Crystal; Case; Functional; Remark; Thermodynamic charge-state transition energy (0/-1) from the valence band top of Si₀.₂₅Ge₀.₇₅ [eV]; Thermodynamic charge-state transition energy (-1/-2) from the valence band top of Si₀.₂₅Ge₀.₇₅ [eV]
a Ge dangling bond (backed by two Ge and one Si) with N in place of the Ge near the interface of SiO2 on relaxed Si0.25Ge0.75(001); 0.5 Å into the Si0.25Ge0.75 from interface 2; HISS; "one site in one model; one charge is only metastable; the same calculation in HSE06 missed its lab check"; 1.27; 1.24